Calculated properties

At the LDA level, KGaSnSeS3 [P1] shows an effective mass of electrons of 0.34 m_0.
According to r²SCAN+D3(BJ)-ATM, TaSbO5 [No. 85] has an effective mass of electrons of 0.55 m_0.
At the r²SCAN+D3(BJ)-ATM level, CdBe3Se2Te2 [No. 42] shows an effective mass of electrons of 0.36 m_0.
According to PBEsol, W2SrBa2O9 [No. 166] has an effective mass of electrons of 0.88 m_0.
According to PBEsol, Rb2AuBi [Cmcm] has an effective mass of electrons of 0.20 m_0.
At the r2SCAN level, Zn2Mg2S3Te [No. 38] shows an effective mass of electrons of 0.22 m_0.
At the N12-SX level, Be4Te3O [No. 215] shows an effective mass of electrons of 0.40 m_0.
At the r2SCAN level, MgAg2SnS4 [I-4] shows an effective mass of electrons of 0.20 m_0.
At the r²SCAN-L level, PbCa2SrTeSe3 [No. 6] (remark: doubtful) shows an effective mass of electrons of 0.34 m_0.
At the optB88-vdW level, Pb2BaI6 [No. 166] shows an effective mass of electrons of 0.39 m_0.
According to WC, Mg2AsH [R-3m] has an effective mass of electrons of 0.39 m_0.
According to LMBJ, PdSrO3 [No. 12] has an effective mass of electrons of 1.79 m_0.